DFT results

Sr₂NiP₂O₈ in No. 12 / PBE+U / lattice constant a 11.66 Å / lattice constant b 5.171 Å / lattice constant c 6.644 Å / β of the conventional cell 106.4 °
YTe2I2, sheet / r²SCAN / formation energy -1.18 eV/atom